| Formula | Space group | Functional | Result |
|---|---|---|---|
| KHg<sub>2</sub>InO<sub>4</sub> | C2/m, no. 12 | r2SCAN meta-GGA | ρ<sub>calc</sub> 7.01 g/cm^3; energy relative to competing phases 21 meV atom⁻¹; cohesive energy of the solid 3.03 eV per atom |
| InGaCl<sub>6</sub> | P312, no. 149 | HSE06 hybrid DFT | calculated bandgap 5.1 eV |